Within r2SCAN+rVV10, C5H9N2NaO6 in P-1 is found to have a nearest neighbours (Na–O) of 2.29 Å.

Within r2SCAN meta-GGA, TiNb5C6 in C2/m is found to have a nearest neighbours (Ti–C) of 2.20 Å and a nearest neighbours (Nb–C) of 2.22 Å.